Calculated properties

Compound & Space group & Case & Theory & Remark & Result \\
\hline
La4Cu3Si & Pm & (102) surface & r²SCAN & - & surface energy γ 0.93 J/m^2 \\
Ir₆Pa₂B & Fm3̄m & - & r2SCAN+rVV10 & - & V/N 15.7 A^3/atom \\
Al₁₆Rh₇Zr₆ & Fm3̄m & - & r²SCAN & the magnetic order is undecided & maximum magnetic moment on an individual atom 0.16 μB; magnetization 0.00 T; modulus of the electron spin polarization P(E_F) 0.00 %; energetic preference for ferromagnetism over the lowest-lying alternative ordering -1 meV per magnetic atom \\
LaYTe3 & Cmcm & - & a search for surface states (r2SCAN) & may differ on a face or cut of like energy; a narrow gap among heavy atoms, without spin-orbit coupling & theoretical extent of unoccupied surface states into the band gap 0.00 eV; theoretical extent of occupied surface states into the band gap 0.00 eV; theoretical energy range of the band gap covered by surface states 0.00 eV \\